Simulation summary

According to DFT-PBEsol, W substituting for Mo in A15 Mo3Si [Pm-3n] (8.33% W) has a density of states within about 0.4 eV of the Fermi energy of 0.459 states/eV per atom. According to DFT-PBE, the point defect F_O (next to 2 Co and 4 Li) in LiCoO₂ (lithium cobalt oxide) [P4/mmm, No. 123] (x_F = 12.5%) has a density of states within about 0.4 eV of the Fermi energy of 0.693 states/eV per atom, a spin polarization around the Fermi energy of -55.42 %, a total spin moment per cell of 10.11 Bohr magnetons and a largest atomic spin magnetic moment of 1.989 Bohr magnetons. According to optB88-vdW, TaNbN2 [Pmm2] has a density of states within about 0.4 eV of the Fermi energy of 0.093 states/eV per atom. At the PBE+D3(BJ) level, the neutral point defect V_Mo in WMoTe₄ (tungsten molybdenum telluride) [P2₁/m, No. 11] (24-atom host supercell) shows a density of states within about 0.4 eV of the Fermi energy of 0.439 states/eV per atom. At the DFT-PBE level, the point defect Au_Cu in fcc Cu (1 in every 27 substituted) shows a density of states within about 0.4 eV of the Fermi energy of 0.284 states/eV per atom. At the DFT (LDA) level, the neutral point defect V_W in hP12-WB₂ (48-atom host supercell) shows a density of states within about 0.4 eV of the Fermi energy of 0.268 states/eV per atom. According to DFT-PBE, the neutral point defect V_Si in tetragonal WSi₂ [I4/mmm, No. 139] (27-atom host supercell) has a density of states within about 0.4 eV of the Fermi energy of 0.324 states/eV per atom. At the DFT-PBEsol level, the point defect Bi_Sb (site 4 of 4) in BaCaSb₄ (barium calcium antimonide) [Pm, No. 6] (1 in every 16 substituted) shows a density of states within about 0.4 eV of the Fermi energy of 0.295 states/eV per atom. At the DFT (LDA) level, the neutral point defect V_Ni in KNi₂Se₂ (potassium nickel selenide) [I4/mmm, No. 139] (25-atom host supercell) (remark: doubtful: the average over energy may be far from the value at the Fermi level itself, and can even change the other way) shows a density of states within about 0.4 eV of the Fermi energy of 1.062 states/eV per atom. At the DFT-PBEsol level, intermetallic AuGa₂ [I4/mcm, No. 140] shows a density of states within about 0.4 eV of the Fermi energy of 0.349 states/eV per atom. According to DFT (LDA), the neutral point defect Hᵢ in Ti₅Ge₃ (titanium germanide) [P6₃/mcm, No. 193] (32-atom host supercell) has a density of states within about 0.4 eV of the Fermi energy of 0.828 states/eV per atom. According to DFT-PBE, ZrTiN₂ (zirconium titanium nitride) [Pmmn, No. 59] has a density of states within about 0.4 eV of the Fermi energy of 0.385 states/eV per atom.